{"compound": "Al in place of Si at the interface of TiN(111) on 4H-SiC(0001)", "system": "3.05×10¹⁴ per cm²", "method": "DFT (r2SCAN)", "remark": "the reference site may not be converged; an idealized interface; this method failed its lab check on Si and Ge", "segregation energy E_seg referenced to 4H-SiC bulk (negative = favors interface) [eV]": -0.52}
{"compound": "CoSi2(001) contact on Si0.5Ge0.5(001) with As at the Ge or Si site of the interface", "system": "areal density 1.62 × 10¹⁴ cm⁻²", "method": "DFT (r2SCAN)", "remark": "a nearly equal site gives another shift; the contact is strongly strained; an idealized interface; this method failed its lab check", "segregation energy from bulk Si0.5Ge0.5 [eV]": -0.73, "segregation energy from bulk CoSi2 [eV]": -0.71, "solute energy within CoSi2 referenced to that within Si0.5Ge0.5 [eV]": -0.02}
{"compound": "In in place of Ge at the interface of NiGe(212) on Ge(001)", "system": "0.78×10¹⁴ per cm²", "method": "DFT (r2SCAN)", "remark": "the contact is strongly strained; an idealized interface; this method failed its lab check", "segregation energy relative to bulk germanium [eV]": -0.91, "segregation energy from bulk NiGe [eV]": -0.53}
{"compound": "interstitial Cl at the In0.25Ga0.75N/GaN(0001) interface", "system": "areal density 2.85 × 10¹⁴ cm⁻²", "method": "DFT (r2SCAN)", "segregation energy from bulk GaN [eV]": -1.20, "segregation energy from bulk In0.25Ga0.75N [eV]": -0.28, "solute energy within In0.25Ga0.75N referenced to that within GaN [eV]": -0.92, "band offset shift (In0.25Ga0.75N − GaN) [eV]": 0.96}
{"compound": "CoSi2(001) contact on Si0.5Ge0.5(001) with Al at the Ge or Si site of the interface", "system": "areal density 0.81 × 10¹⁴ cm⁻²", "method": "DFT (r2SCAN)", "remark": "the contact is strongly strained; an idealized interface; this method failed its lab check", "segregation energy from bulk Si0.5Ge0.5 [eV]": -0.88, "segregation energy from bulk CoSi2 [eV]": -0.43}
{"compound": "substitutional Y on the Ti site at the TiSi(101)/Si(001) interface", "system": "areal density 1.69 × 10¹⁴ cm⁻²", "method": "hybrid DFT (HSE06)", "remark": "another sort of site lies lower; an idealized interface; the same calculation in r2SCAN failed its lab check", "segregation energy from bulk TiSi [eV]": -0.42, "electron Schottky barrier height shift, doped minus undoped [eV]": -0.08}
{"compound": "Zr_Co at the 7-fold CoSi2(001)/Si(001) interface", "system": "areal density 1.69 × 10¹⁴ cm⁻²", "method": "hybrid DFT (HSE06)", "remark": "another sort of site lies lower; the contact is strongly strained; a lone dopant may differ; an idealized interface; the same calculation in r2SCAN failed its lab check", "segregation energy from bulk CoSi2 [eV]": -3.16}
{"compound": "Pb in place of Ge or Si at the interface of Si0.5Ge0.5 on Si(110)", "system": "0.6×10¹⁴ per cm²", "method": "DFT (r2SCAN)", "remark": "the alloy is an ordered stand-in", "segregation energy relative to bulk silicon [eV]": -0.01, "segregation energy from bulk Si0.5Ge0.5 [eV]": -0.02, "band offset shift (Si0.5Ge0.5 − Si) [eV]": 0.00}
{"compound": "Ti(0001)/4H-SiC(0001) contact with Al substituted for Si at the interface", "system": "areal density 3.05 × 10¹⁴ cm⁻²", "method": "DFT (r2SCAN)", "remark": "the reference site may not be converged; a lone dopant may differ; an idealized interface; this method failed its lab check on Si and Ge", "segregation energy E_seg referenced to 4H-SiC bulk (negative = favors interface) [eV]": -0.96}
{"compound": "interfacial F interstitial, Sc3Si5(11-20) on Si(001)", "system": "areal density 0.56 × 10¹⁴ cm⁻²", "method": "DFT (r2SCAN)", "remark": "another sort of site lies lower; an idealized interface; this method failed its lab check", "segregation energy relative to bulk silicon [eV]": -2.31, "electron Schottky barrier height shift, doped minus undoped [eV]": 0.06}
{"compound": "substitutional Cd on the Al, Ga or In site at the In0.5Al0.5P/In0.5Ga0.5P(001) heterointerface", "system": "areal density 1.55 × 10¹⁴ cm⁻²", "method": "DFT (r2SCAN)", "segregation energy from bulk In0.5Ga0.5P [eV]": 0.03, "segregation energy from bulk In0.5Al0.5P [eV]": -0.11, "solute energy within In0.5Al0.5P referenced to that within In0.5Ga0.5P [eV]": 0.14}
{"compound": "S in place of As at the interface of In0.25Ga0.75As on GaAs(001)", "system": "1.56×10¹⁴ per cm²", "method": "DFT (r2SCAN)", "segregation energy from bulk GaAs [eV]": -0.15, "segregation energy from bulk In0.25Ga0.75As [eV]": 0.05, "solute energy within In0.25Ga0.75As referenced to that within GaAs [eV]": -0.19}
{"compound": "Si/Si0.75Ge0.25(001) heterojunction with Cu incorporated interstitially at the interface", "system": "areal density 1.66 × 10¹⁴ cm⁻²", "method": "DFT (r2SCAN)", "remark": "the alloy is an ordered stand-in", "segregation energy from bulk Si0.75Ge0.25 [eV]": -0.09, "segregation energy relative to bulk silicon [eV]": -0.02, "partition energy ΔE (in Si − in Si0.75Ge0.25) [eV]": -0.07}
{"compound": "Sb occupying the Si site at the SiO2/Si(111) boundary, graded model", "system": "areal density 0.65 × 10¹⁴ cm⁻²", "method": "DFT (r2SCAN)", "remark": "a nearly equal site gives another shift; an idealized interface; this method failed its lab check", "segregation energy relative to bulk silicon [eV]": 0.02}
{"compound": "NiSi(100)/Si(111) interface with Ga substituted for Si", "system": "areal density 0.65 × 10¹⁴ cm⁻²", "method": "DFT (r2SCAN)", "remark": "the contact is strongly strained; the reference site may not be converged; an idealized interface; this method failed its lab check", "segregation energy relative to bulk silicon [eV]": -0.90, "segregation energy from bulk NiSi [eV]": -0.40}
{"compound": "Sb in place of Si at the interface of NiSi(010) on Si(001)", "system": "1.69×10¹⁴ per cm²", "method": "hybrid DFT (HSE06)", "remark": "the reference site may not be converged; an idealized interface; the same calculation in r2SCAN failed its lab check", "segregation energy relative to bulk silicon [eV]": -0.86, "segregation energy from bulk NiSi [eV]": -1.04, "site energy inside NiSi with respect to that inside Si [eV]": 0.18}
{"compound": "Al segregated on the Si site at the C49-TiSi2(010)/Si(001) contact interface", "system": "areal density 1.69 × 10¹⁴ cm⁻²", "method": "DFT (r2SCAN)", "remark": "a nearly equal site gives another shift; the contact is strongly strained; an idealized interface; this method failed its lab check", "segregation energy relative to bulk silicon [eV]": -1.13, "difference in dopant formation energy, interface minus bulk C49-TiSi2 [eV]": -0.27, "impurity energy difference between bulk C49-TiSi2 and bulk Si, E(C49-TiSi2) − E(Si) [eV]": -0.86}
{"compound": "Y in place of Ti at the interface of C49-TiSi2(021) on Si(110)", "system": "1.19×10¹⁴ per cm²", "method": "DFT (r2SCAN)", "remark": "the contact is strongly strained; an idealized interface; this method failed its lab check", "difference in dopant formation energy, interface minus bulk C49-TiSi2 [eV]": -1.80}
{"compound": "Si(111)/NiSi2(111) heterointerface of type B with In atoms occupying Si sites", "system": "areal density 0.49 × 10¹⁴ cm⁻²", "method": "DFT (r2SCAN)", "remark": "an idealized interface; this method failed its lab check", "segregation energy relative to bulk silicon [eV]": -0.89, "segregation energy from bulk NiSi2 [eV]": -0.01, "electron Schottky barrier height shift, doped minus undoped [eV]": 0.01}
{"compound": "Bi in place of Ge or Si at the interface of Si0.5Ge0.5 on Si(001)", "system": "1.69×10¹⁴ per cm²", "method": "hybrid DFT (HSE06)", "remark": "the alloy is an ordered stand-in", "segregation energy relative to bulk silicon [eV]": -0.01, "segregation energy from bulk Si0.5Ge0.5 [eV]": -0.04, "site energy inside Si0.5Ge0.5 with respect to that inside Si [eV]": 0.03}
{"compound": "substitutional Sb on Ge or Si sites at the Si/Si0.75Ge0.25(001) heterointerface", "system": "areal density 1.66 × 10¹⁴ cm⁻²", "method": "hybrid DFT (HSE06)", "remark": "the alloy is an ordered stand-in", "segregation energy from bulk Si0.75Ge0.25 [eV]": 0.00, "segregation energy relative to bulk silicon [eV]": -0.01, "partition energy ΔE (in Si − in Si0.75Ge0.25) [eV]": 0.01}
{"compound": "PtSi(110)/Si0.5Ge0.5(111) interface with interstitial F", "system": "areal density 1.25 × 10¹⁴ cm⁻²", "method": "hybrid DFT (HSE06)", "remark": "another sort of site lies lower; a lone dopant may differ; an idealized interface; the same calculation in r2SCAN failed its lab check", "segregation energy from bulk Si0.5Ge0.5 [eV]": -1.27, "segregation energy from bulk PtSi [eV]": -2.79, "solute energy within PtSi referenced to that within Si0.5Ge0.5 [eV]": 1.52}
{"compound": "Se substituting for As at the In0.5Al0.5As/In0.5Ga0.5As(001) heterointerface", "system": "areal density 1.44 × 10¹⁴ cm⁻²", "method": "hybrid DFT (HSE06)", "segregation energy from bulk In0.5Ga0.5As [eV]": 0.06, "segregation energy from bulk In0.5Al0.5As [eV]": -0.11, "solute energy within In0.5Al0.5As referenced to that within In0.5Ga0.5As [eV]": 0.17}
{"compound": "Be in place of Al or Ga at the interface of Al0.5Ga0.5As on GaAs(001)", "system": "1.56×10¹⁴ per cm²", "method": "DFT (r2SCAN)", "segregation energy from bulk GaAs [eV]": 0.03, "segregation energy from bulk Al0.5Ga0.5As [eV]": -0.16, "solute energy within Al0.5Ga0.5As referenced to that within GaAs [eV]": 0.19}